Simulation summary

willemite-II Si3N4 (space group I-43d)
functional: SevenNet-l3i5 (machine-learned potential)
energy relative to the P63/m structure: 93.42 meV/atom

Ge3N4 (space group I-43d)
functional: r²SCAN+D3(BJ)
remark: doubtful: it includes the strain energy of another functional's geometry
energy relative to the P63/m structure: 43.42 meV/atom